First-principles data

Hf [P63/mmc], O migration by the interstitial mechanism, at the highest saddle for diffusion in three dimensions, O next to 3 Hf by DFT-r2SCAN -> shortest O-Hf distance 2.00 Å, distance of O from the nearest ideal Hf site 1.82 Å, length of O's hop 2.09 Å